Computed values

compound, system, functional, remark, result
aqueous-phase attack of the OH⁻ ion that cleaves the Si–N bond of Si(NH2)2(OH)-NHSiH3 (a cluster representing silicon nitride), "4 further explicit waters, etchant at 1 mol/L, associative path", ωB97M-V/C-PCM//B3LYP-D4, this method missed its lab check, "ΔG_IM4 relative to the sum of the isolated reactants (adduct, T = 25 °C) 40.2 kJ/mol; G(fifth intermediate, adduct) − G(separated reactants) at 25 °C 45.6 kJ/mol; Gibbs free energy of TS6 (Si-N bond cleavage) relative to the separated reactants at 25 °C 45.5 kJ/mol; ΔG of the product complex vs. separated reactants (25 °C) -23.8 kJ/mol"
the aqueous cleavage of the Si-O bond of Si(OH)F2-OSiH3 (a cluster model of SiO2) by F⁻, "4 further explicit waters, etchant at 1 mol/L, associative path", ωB97M-V/C-PCM//B3LYP-D4, this method missed its lab check, "ΔG_IM4 relative to the sum of the isolated reactants (adduct, T = 25 °C) 20.4 kJ/mol; Gibbs free energy of the fifth transition state (Si–O bond cleavage) relative to the separated reactants at 25 °C 23.2 kJ/mol; ΔG of the product complex vs. separated reactants (25 °C) -11.9 kJ/mol"